Computed values

We ran HSE06 on LuRhH6 (R-3m) (lattice parameters set to LaRhH6 values) and found that its calculated minimum direct band gap is 3.171 eV. When Pt4Si (I4/m) is calculated with r2SCAN (remark: without LO-TO splitting), the top zone-centre optical mode is 344 cm⁻¹. When Cr3Si-type Mo3Sn is calculated with HSE06, the electronic density of states near the Fermi level (within about 0.2 eV) is 0.424 states/eV per atom. We ran PBEsol on KAgCdSe2 (P2/c) and found that its formation energy per atom is -0.61 eV atom⁻¹. When MgLa2HfO6 (C2/m) is calculated with PBEsol (remark: without LO-TO splitting), the top zone-centre optical mode is 702 cm⁻¹. When ZrPtS3Te (P3m1) ((0001) in-plane biaxial strain of +0.5%) is calculated with HSEsol+SOC, the calculated minimum direct band gap is 1.017 eV. We ran PBEsol on Mg3AsCl3 (Pm-3m) (remark: without LO-TO splitting) and found that its top zone-centre optical mode is 301 cm⁻¹. When Ba3Hf2O7 (I4/mmm) is calculated with PBEsol, the minimum optical phonon frequency ω_min at the Γ point (imaginary modes negative) is 61.45 cm⁻¹, the average high-frequency dielectric constant is 4.567, the static refractive index n(0) averaged over directions is 2.137 and the Δn (ne − no) is 0.014. When Ga3AlAsP3 (Pmm2) is calculated with r2SCAN, the minimum optical phonon frequency ω_min at the Γ point (imaginary modes negative) is 95.56 cm⁻¹, the orientation-averaged phonon thermal conductivity at 300 K is 44.76 W/(m·K) and the mean κ_lat of the monoisotopic crystal at T = 300 K is 46.08 W/(m·K). We ran r2SCAN on YScCu6 (P4/mmm) (remark: doubtful: two programs disagree under PBEsol) and found that its unit-cell edge length a is 4.301 angstrom and its lattice constant c is 6.467 angstrom. When pyrargyrite silver thioantimonite is calculated with HISS+SOC, the calculated minimum direct band gap is 2.784 eV. We ran r2SCAN on AgBC4PN3 (R3m) and found that its electron effective mass is 3.14 m₀.